Calculated properties

Al(CH3)2F adsorbate on Al3Ta(110), Al-terminated / detailed balance with unit sticking on r2SCAN+rVV10//rev-vdW-DF2 (remark: the same calculation in rev-vdW-DF2 missed its lab check on binding energies) / log10 of the desorption rate constant in s⁻¹ (200 °C) -0.4 / log10 of the desorption rate constant in s⁻¹ (300 °C) 2.8 / log10 of the desorption rate constant in s⁻¹ (400 °C) 5.1
CH3F on Mo(321) / detailed balance with unit sticking on optB88-vdW//rev-vdW-DF2 (remark: the same calculation in rev-vdW-DF2 missed its lab check on binding energies) / log10 of the desorption rate constant in s⁻¹ (200 °C) 9.5 / log10 of the desorption rate constant in s⁻¹ (300 °C) 10.3 / log10 of the desorption rate constant in s⁻¹ (400 °C) 10.9